Calculated properties

[DFT (PBEsol)] monoclinic HfTi4MoN6 in C2/m, monoclinic, neutral O_{i} center, supercell size: 36 atoms, reference: pure elements: defect formation enthalpy ΔHf = 1.09 eV
[HSEsol] tetragonal UCuP2 in I4/mmm, tetragonal, As_{P} center (4-fold site), As doping level: 12.5%: density of states within about 0.4 eV of the Fermi energy = 0.319 states/eV per atom, near-EF spin polarization = 44.28 %, M_tot per cell = 8.536 μB, max. atomic spin moment ms = 1.928 μB
[DFT (PBEsol)] monoclinic NaBe4P3 in C2/m, monoclinic: a = 6.261 Å, cell parameter along the b axis = 3.616 Å, unit cell dimension c = 10.22 Å, density = 2.229 g cm⁻³, mean NN distance = 2.223 Å, mean bond length at the Be site for 3-fold coordination = 2.180 Å
[DFT-LDA] rhombohedral Pt2CuIn4 in R-3m, rhombohedral, (10-11) face, 3.7 Å thick: density of states within about 0.2 eV of the Fermi energy = 0.533 states/eV per atom
[HSE06+D3] monoclinic Ba5SrS3I6 in Cm, monoclinic: computed band gap = 3.76 eV
[PBEsol+DMFT] B2 TiRu: computed band gap = 0.00 eV; vs expt.: band gap = 0 eV (B2, a metal, no gap)
[r2SCAN meta-GGA] rhombohedral YZrPSe in R3m, rhombohedral, (11-20) face, 3.8 Å thick: mean NN distance = 2.549 Å, z_max − z_min of the slab's atomic positions = 2.859 Å, shortest interatomic contact = 2.455 Å
[DFT (PBEsol)] tetragonal MnIr4 in I4/m, tetragonal (remark: not the ground state): density of states within about 0.2 eV of the Fermi energy = 1.017 states/eV per atom, near-EF spin polarization = 10.85 %, max. atomic spin moment ms = 2.086 μB
[DFT-LDA] rhombohedral CoGaB2O6 in R-3, rhombohedral: computed largest energy gap near the Fermi level = 1.169 eV, computed E_gap (HOMO-LUMO) = 1.169 eV
[HSE06 hybrid DFT] Ta2Nb2C3, slab cut parallel to the (11-20) plane, ~8 Å thick, indexed on the ordered crystal's axes, outermost Ta replaced by W: work function φ = 3.94 eV
[DFT-LDA] RhCo2 in P4/nmm: density of states within about 0.2 eV of the Fermi energy = 1.381 states/eV per atom, near-EF spin polarization = -21.29 %, max. atomic spin moment ms = 1.576 μB
[MACE-MPA-0 (machine-learned potential)] W3Ti5Si8 in Pmm2, neutral Si vacancy (site 3 of 4), 32-atom cell, from the pure elements: defect formation enthalpy ΔHf = 1.51 eV
[HSE06 hybrid DFT] Sr3RuC4 in C2/m, (010) surface, 7.5 Å film: work function φ = 2.38 eV
[HSE06 hybrid DFT] monoclinic SrSb2 in P2_1/m, monoclinic (remark: doubtful: it includes the strain energy of another functional's geometry): ΔHf = -0.74 eV atom⁻¹
[r2SCAN+rVV10] tetragonal Zr2Ni2Sn in P4_2/mnm, tetragonal, neutral V_{Sn} center, supercell size: 40 atoms, reference: pure elements (remark: doubtful: it includes the strain energy of another functional's geometry): defect formation enthalpy ΔHf = 3.73 eV
[r2SCAN+D3(BJ)] monoclinic SnZnS2 in Cm, monoclinic: CBM effective mass = 0.31 m₀